Pa7Tl in Fm-3m by r2SCAN → interband ε2 (0.5 eV) 210, interband ε2 (0.75 eV) 78, interband ε2 (1 eV) 52, interband ε2 (1.25 eV) 47, interband ε2 (1.5 eV) 44, interband ε2 (2 eV) 35
Zn2In3 in No. 194 by r2SCAN → interband ε2 (0.5 eV) 154, interband ε2 (0.75 eV) 91, interband ε2 (1 eV) 77, interband ε2 (1.25 eV) 68, interband ε2 (1.5 eV) 48, interband ε2 (2 eV) 21